Crystal	Case	Functional	Remark	Core-level Hf 4f7/2 binding-energy shift (relative to the substrate's own line) [eV]
fluorinated monoclinic HfO2(001), with 7.6 bridging F per nm²	surface Hf atom (bonded to 4 O and 2 F, and to N of the adsorbate; 1.1 Å below the adsorbate-free surface's top heavy atom) beside intact adsorbed N2, coverage 0.95 per nm²	HSE06 ΔSCF on r²SCAN+rVV10 geometries	its lab check passed, but had no case like this; one of several forms of this termination; the surface is metastable, as it has a lower form; less sure for a transition metal in a compound	0.23